We ran r2SCAN meta-GGA on CaCuP in P6₃/mmc, No. 194 (remark: doubtful: the average over energy may be far from the value at the Fermi level itself, and can even change the other way) and found that its average DOS within approximately ±0.4 eV of the Fermi level is 0.167 states/eV per atom. We ran DFT-LDA on the W(Ta)[0] defect in TaNb₃W₂C₃ in P3m1, No. 156 (periodic cell with 36 atoms) and found that its average DOS within approximately ±0.4 eV of the Fermi level is 0.402 states/eV per atom.